Calculations on Ga8PAs7 (P2) with HSE06 yield a theoretical width of the largest electronic gap close to EF of 1.532 eV and a theoretical energy separation between the highest filled and lowest empty states of 1.532 eV.